DFT results

r²SCAN predicts that the (110) facet of orthorhombic Sc2Fe2RuAl (space group Cmcm) has a surface formation energy of 2.0 J/m^2.
r²SCAN predicts that the (110) facet of monoclinic Mg3Zn5Hf4O16 (space group P2) has a surface formation energy of 1.3 J/m^2.
r²SCAN gives the (103) facet of tetragonal CuMg2AlTe4 (space group I-4) a surface formation energy of 0.5 J/m^2.
r2SCAN+rVV10 predicts that the (110) facet of tetragonal AgZn2InTe4 (space group I-42m) has a surface formation energy of 0.4 J/m^2.
r2SCAN+rVV10 predicts that the (110) facet of cubic NiPtAl2 (space group Fm-3m) (spin polarization neglected) has a surface formation energy of 1.7 J/m^2.
r2SCAN+U+rVV10 gives the (011) facet of triclinic Na2CuCr2O8 (space group P-1) a surface formation energy of 0.4 J/m^2.
r²SCAN predicts that the (11-22) facet of hexagonal Ba2Th3CSb3 (space group P6_3/mcm) has a surface formation energy of 0.6 J/m^2.
r²SCAN gives the (001) surface of Y2MgCu2 (space group P4/mbm) a surface formation energy of 1.2 J/m^2.
r²SCAN gives the (100) facet of monoclinic Li6TlPb8Cl24 (space group C2) a surface formation energy of 0.1 J/m^2.
r²SCAN gives the (102) facet of monoclinic Be2GaSi2N5 (space group P2_1) (remark: may be polar) a surface formation energy of 2.0 J/m^2.
r²SCAN gives the (010) facet of orthorhombic ScGa3O6 (space group Pna2_1) a surface formation energy of 1.6 J/m^2.
r2SCAN+rVV10 gives the (11-1) facet of monoclinic Sr9Bi2Te6 (space group P2_1/c) (remark: may be polar) a surface formation energy of 0.6 J/m^2.